Calculated properties

| Crystal | Space group | Case | Theory | Remark | Result |
|---|---|---|---|---|---|
| Li2LaCd | Fm-3m | - | RPBE+D3 | without LO-TO splitting | top optical phonon 283 cm-1 |
| ordered SnS0.5Se0.5 | R-3m, rhombohedral | -1% biaxial strain in the (10-10) plane | DFT-LDA | without LO-TO splitting | top optical phonon 187 cm-1 |
| ordered PdNiSi0.5Ge1.5 | Pm, monoclinic | +2% biaxial strain in the (001) plane | r2SCAN meta-GGA | - | density of states within about 0.2 eV of the Fermi level 0.285 states/eV per atom |
| TaNbC | P3m1 | - | PW91 | - | density of states within about 0.4 eV of the Fermi level 0.383 states/eV per atom |